## trifluoroacetylacetone (enol) adsorbed on bare NiSi(010), in the setting Pnma, whose b is the shortest axis, not dissociated, surface concentration 0.89E14 cm-2
vdW-DF2 results
remark: the thin slab distorts; the surface is metastable, as it has a lower form
shortest adsorbate–surface O–Si distance: 1.71 angstrom

## Si(OEt)4 adsorbed on dried amorphous SiO2, with strained, exposed Si and 1.4 free OH per nm², not dissociated, surface concentration 0.69E14 cm-2
r2SCAN+rVV10 results
remark: one small patch, and a learned potential made the glass; the surface is metastable, as it has a lower form; at best metastable, as a reacted form is lower in r2SCAN+rVV10
shortest adsorbate–surface O–Si distance: 1.83 angstrom
O-H(surf)···O hydrogen bond length (shortest, H···O): 1.92 angstrom
largest adsorption-induced change in Si-O bond length: 0.082 angstrom
largest adsorption-induced change in C-O bond length: 0.082 angstrom
largest Δd(C-C) on adsorption: -0.012 angstrom

## EtOH adsorbed on bare CoSi2(111), ending in a Si-Co-Si trilayer, coverage 0.91 per nm², intact
vdW-DF2 results
shortest adsorbate–surface O–Si distance: 2.16 angstrom

## SiCl₂OCH₃* on Si-terminated TaSi₂(101̄2)
rev-vdW-DF2 results
shortest O-Si distance (adsorbate O, surface Si): 1.81 angstrom
shortest Si-Ta distance (adsorbate Si, surface Ta): 2.60 angstrom
shortest bond from adsorbate Si to surface Si: 2.68 angstrom
length of the C–H bond in the adsorbed state: 1.10 angstrom
length of the C–O bond in the adsorbed state: 1.46 angstrom
length of the O–Si bond in the adsorbed state: 1.83 angstrom

## SiCl₂OC(CH₃)(CHC(CH₃)(O)) adsorbed on Si-terminated NiSi₂(111)
rev-vdW-DF2 results
shortest O-Si distance (adsorbate O, surface Si): 1.69 angstrom
shortest C-Si distance (adsorbate C, surface Si): 2.00 angstrom
shortest bond from adsorbate Si to surface Si: 2.35 angstrom
d_max(C-C) within the adsorbate: 1.53 angstrom
d_max(C-O) within the adsorbate: 1.45 angstrom
length of the O–Si bond in the adsorbed state: 1.64 angstrom

## SiCl2OC(CH3)(CHC(CH3)(O)) adsorbed on Si-terminated PtSi(011) (axes b < a < c)
rev-vdW-DF2 results
remark: some starts fell apart, so it may be short-lived
shortest O-Si distance (adsorbate O, surface Si): 1.67 angstrom
shortest C-Si distance (adsorbate C, surface Si): 1.96 angstrom
shortest bond from adsorbate Si to surface Si: 2.34 angstrom
d_max(C-C) within the adsorbate: 1.52 angstrom
d_max(C-O) within the adsorbate: 1.45 angstrom
length of the O–Si bond in the adsorbed state: 1.64 angstrom

## CH₃OH adsorbed on Si-terminated IrSi(011) (axes b < a < c)
rev-vdW-DF2 results
shortest O-Si distance (adsorbate O, surface Si): 1.93 angstrom
d_max(C-H) within the adsorbate: 1.10 angstrom
length of the C–O bond in the adsorbed state: 1.47 angstrom
length of the O–H bond in the adsorbed state: 0.99 angstrom

## O3 adsorbed on Si0.5Ge0.5(100), with OH on each dimer's Si and H on its Ge, on alternate sides of the row, coverage 0.82 per nm², intact
r2SCAN+rVV10 results
remark: the gap nearly closes, so it's sensitive to the cell and method; one random arrangement of the alloy; at best metastable, as a reacted form is lower in r2SCAN+rVV10; a bond of the surface opens
shortest adsorbate–surface O–Si distance: 1.70 angstrom
largest Δd(O-O) on adsorption: 0.232 angstrom